Computed values

## Ba3PtO4 (I4/mmm), biaxially strained by +0.5% in the (001) plane
r2SCAN results
(001) out-of-plane strain: -0.265 %

## Pb2SnSSe2 (P-3m1)
PET-MAD-S 1.6 (machine-learned potential) results
average volume per atom: 27.9 Å^3/atom